Simulation summary

Formula	Symmetry	Functional	Result
RbGeP	R3m	PET-OMat-S (machine-learned potential)	polycrystalline shear modulus in the Voigt-Reuss-Hill approximation 20.96 GPa; VRH Young's modulus 51.33 GPa; elastic stiffness constant C11 64.61 GPa; elastic stiffness constant C12 15.98 GPa; elastic stiffness constant C13 13.14 GPa; elastic stiffness constant C33 65.44 GPa
ordered SiMo0.5W0.5O5	P-1	DFT (PBEsol)	polycrystalline shear modulus in the Voigt-Reuss-Hill approximation 51.23 GPa; VRH Young's modulus 125.3 GPa; highest phonon frequency at q = 0 for the cell used in the calculation 1068 cm⁻¹; Poisson's ratio (Hill) 0.223; aggregate compressional wave velocity V_P 5.589 km s⁻¹; polycrystalline transverse sound velocity 3.337 km s⁻¹
ScRhZn3Cd	R3m	PET-OMAD-S (machine-learned potential)	polycrystalline shear modulus in the Voigt-Reuss-Hill approximation 64.78 GPa; VRH Young's modulus 165.6 GPa; highest phonon frequency at q = 0 for the cell used in the calculation 331.6 cm⁻¹; Poisson's ratio (Hill) 0.279; aggregate compressional wave velocity V_P 5.052 km s⁻¹; polycrystalline transverse sound velocity 2.799 km s⁻¹
ZnAu3Ag2	P4/mmm	PET-OMat-S (machine-learned potential)	polycrystalline shear modulus in the Voigt-Reuss-Hill approximation 21.27 GPa; VRH Young's modulus 59.96 GPa; elastic stiffness constant C11 129.8 GPa; elastic stiffness constant C12 96.65 GPa; elastic stiffness constant C13 105.1 GPa; elastic stiffness constant C33 121.3 GPa
LaFI2	P63/mmc	PET-MAD-S 1.6+D3(BJ) (machine-learned potential)	polycrystalline shear modulus in the Voigt-Reuss-Hill approximation 12.11 GPa; VRH Young's modulus 31.23 GPa; elastic stiffness constant C11 69.90 GPa; elastic stiffness constant C12 34.60 GPa; elastic stiffness constant C13 7.39 GPa; elastic stiffness constant C33 25.20 GPa
GaAgY	P63/mmc	PET-OMAD-S (machine-learned potential)	polycrystalline shear modulus in the Voigt-Reuss-Hill approximation 37.54 GPa; VRH Young's modulus 96.70 GPa; Poisson's ratio (Hill) 0.288; aggregate compressional wave velocity V_P 4.179 km s⁻¹; polycrystalline transverse sound velocity 2.280 km s⁻¹; Debye temperature from elastic constants 276.9 K
LuSi2TaO8	I-4m2	PET-OMAD-S (machine-learned potential)	polycrystalline shear modulus in the Voigt-Reuss-Hill approximation 97.31 GPa; VRH Young's modulus 254.0 GPa; elastic stiffness constant C11 395.3 GPa; elastic stiffness constant C12 77.14 GPa; elastic stiffness constant C13 140.6 GPa; elastic stiffness constant C33 467.8 GPa
SnInV4C2	P-6m2	PET-MAD-S 1.6 (machine-learned potential)	polycrystalline shear modulus in the Voigt-Reuss-Hill approximation 82.60 GPa; VRH Young's modulus 207.3 GPa; elastic stiffness constant C11 240.3 GPa; elastic stiffness constant C12 82.70 GPa; elastic stiffness constant C13 96.31 GPa; elastic stiffness constant C33 237.0 GPa